DFT results

Q: What does r²SCAN+rVV10 give for hydroxylated monoclinic HfO2(-111) with 2.3 × 10¹⁴ terminal and 2.3 × 10¹⁴ bridging OH cm⁻², after adsorbing 1.5 × 10¹⁴ HCl cm⁻² (surface unit cell of 1.31 nm²)?
A: The avg. Bader partial charge, added Cl on 1 Hf is -0.73 e and the d(Cl-Hf), mean for added Cl bonded to 1 Hf is 2.541 angstrom.

Q: What does r²SCAN+rVV10 give for amorphous SiO2 with OH (rearranged, 1.4 HCl adsorbed per nm²) (surface unit cell of 1.45 nm²) (remark: a rebuilt layer, which a real surface needn't reach; one patch of a glass that a learned potential made)?
A: The avg. Bader partial charge, added Cl on 1 Si is -0.78 e and the d(Cl-Si), mean for added Cl bonded to 1 Si is 2.025 angstrom.

Task: estimate the r²SCAN+rVV10 result for HF-dosed-and-adsorbed Si(100)(2×1)-H (one H atop each dimer atom, 1.7 HF taken up per nm²) (surface unit cell of 1.18 nm²) (remark: a rebuilt layer, which a real surface needn't reach).
Answer: avg. Bader partial charge, added F on 1 Si -0.88 e and d(F-Si), mean for added F bonded to 1 Si 1.601 angstrom

Q: What does r²SCAN+rVV10 give for the clean Al(111) surface after uptake of 7.3 N atoms/nm² (surface unit cell of 0.83 nm²) (remark: a rebuilt layer, which a real surface needn't reach)?
A: The avg. Bader partial charge, added N on 3 Al is -2.43 e and the d(N-Al), mean for added N bonded to 3 Al is 1.799 angstrom.

Q: What does r²SCAN+rVV10 give for the clean Cu(111) surface after uptake of 4.6 Br atoms/nm² (surface unit cell of 0.66 nm²)?
A: The mean Bader charge (added Br bonded to 3 Cu, in an hcp hollow) is -0.43 e and the mean Br-Cu bond length (added Br bonded to 3 Cu, in an hcp hollow) is 2.491 Å.

Q: What does r²SCAN+rVV10 give for initially bare amorphous InGaZnO4, after adsorbing 6.0 HCl per nm² (1.16 nm² cell) (remark: a rebuilt layer, which a real surface needn't reach; one patch of a glass that a learned potential made)?
A: The avg. Bader partial charge, added H on 1 O is 0.62 e and the d(H-O), mean for added H bonded to 1 O is 0.983 angstrom.

Q: What does r²SCAN+rVV10 give for a rearranged form of bare β-Si3N4(0001), after replacing 1.3 N per nm² by 3 F each (1.50 nm² cell) (remark: a rebuilt layer, which a real surface needn't reach)?
A: The avg. Bader partial charge, added F on 1 Si is -0.87 e and the d(F-Si), mean for added F bonded to 1 Si is 1.573 angstrom.

Q: What does r²SCAN+rVV10 give for hydroxylated β-Ga2O3(010), with 5.8 terminal OH and 5.8 bridging OH per nm², after replacing 0.7 OH per nm² by F (1.37 nm² cell)?
A: The avg. Bader partial charge, added F on 1 Ga is -0.77 e and the d(F-Ga), mean for added F bonded to 1 Ga is 1.821 angstrom.

Q: What does r²SCAN+rVV10 give for a rearranged surface-fluorinated m-ZrO2(-111) slab bearing F, with a further 2 F substituted for each of 4.5 O atoms per nm² (surface unit cell of 1.33 nm²) (remark: a rebuilt layer, which a real surface needn't reach)?
A: The mean atoms-in-molecules (AIM) charge on added F attached to 3 Zr and sitting more than 0.6 Å below the highest of them is -0.79 e and the average distance between added F and its bonded Zr neighbors (3 in all, at least one more than 0.6 Å above it) is 2.299 angstrom.

Q: What does r²SCAN+rVV10 give for hydroxylated α-Al2O3(0001), with 15.3 bridging OH per nm², after adsorbing 5.8 HF per nm² (1.37 nm² cell) (remark: a rebuilt layer, which a real surface needn't reach)?
A: The avg. Bader partial charge, added F on 2 Al is -0.91 e and the d(F-Al), mean for added F bonded to 2 Al is 1.841 angstrom.